{"formula": "Al5 Co1 Cu2 Ni1 Ru1", "sg": "Amm2", "xc": "HSE12s", "theoretical E_gap [eV]": 0.0}
{"formula": "Ag1 Ca5 Pd4(110) surface", "sg": "P4/mmm", "case": "5.0-Å-thick slab", "xc": "LDA", "remark": "doubtful: it includes the strain energy of another functional's geometry", "γ_surf [J/m2]": 0.8}
{"formula": "Pd1 Te6 V2", "sg": "C2/m", "case": "atomically thin sheet, layer number N = 1", "xc": "LDA", "total magnetic moment per atom [μB per atom]": 0.2}
{"formula": "Al3PAs2", "sg": "I-4m2", "case": "(100) surface, 4.0 Å film", "xc": "BLYP", "electron affinity χ [eV]": 3.1}
{"formula": "IrSi", "sg": "P21/c", "case": "(100) surface, 12.6 Å film", "xc": "HSE06", "remark": "doubtful: it includes the strain energy of another functional's geometry", "γ_surf [J/m2]": 1.9}
{"formula": "Ba1 Ga1 Ni1 Pd1", "sg": "R3m", "xc": "optPBE-vdW", "N(E) within ~0.4 eV of EF [states/eV per atom]": 0.550}
{"formula": "Ti2TaMoAl8", "sg": "Pmm2", "case": "Hg substituting for Al (site 3 of 8), 1 in 16", "xc": "HSE06", "N(E) within ~0.4 eV of EF [states/eV per atom]": 0.376}
{"formula": "Ga1 O3 Ti1", "sg": "R3c", "xc": "LDA (VWN)", "N(E) within ~0.4 eV of EF [states/eV per atom]": 0.605, "spin polarization ratio near the Fermi energy [%]": 79.40, "max. atomic spin moment ms [μB]": 0.770}
{"formula": "CrIr5", "sg": "Amm2", "case": "neutral Ir vacancy (site 2 of 5), 36-atom cell", "xc": "PBEsol", "N(E) within ~0.4 eV of EF [states/eV per atom]": 0.923}
{"formula": "ordered Hg₀.₄Zn₀.₆S", "sg": "Cm", "case": "Ga_Zn defect (site 3 of 3), 1/9 substitution", "xc": "PBEsol", "substitutional energy [eV]": 0.9}
{"formula": "Ag2 Bi1 Pd5", "sg": "C2/m", "case": "neutral Pd_Bi defect, vs. pure elements, 32 atoms/cell", "xc": "PET-OMAD-S (machine-learned potential)", "defect formation enthalpy ΔHf [eV]": 1.3}
{"formula": "Ga7 Te10", "sg": "R32", "xc": "DD-r²SCANH", "theoretical largest energy gap near the Fermi level [eV]": 1.699, "theoretical occupied-unoccupied gap [eV]": 1.699}
{"formula": "In7 P2 Sb5", "sg": "Cm", "case": "neutral V_In defect (site 7 of 7), supercell of 42 atoms", "xc": "HSE06", "theoretical occupied-unoccupied gap [eV]": 0.000}
{"formula": "Ag2 Cd1 Si1 Te4(100) surface", "sg": "I4̄2m", "case": "12.5-Å-thick slab", "xc": "HSE06", "theoretical Eg (direct) [eV]": 1.647}
{"formula": "ordered ScTe₀.₅S₀.₅(112̄0) surface", "sg": "P6₃/mmc", "case": "5.7-Å-thick slab", "xc": "r²SCAN", "N(E) within ~0.4 eV of EF [states/eV per atom]": 0.504}
{"formula": "Cl6 K1 Rb2 Rh1(112̄0) surface", "sg": "P3̄m1", "case": "10.5-Å-thick slab", "xc": "r²SCAN+rVV10+SOC", "γ_surf [J/m2]": 0.2}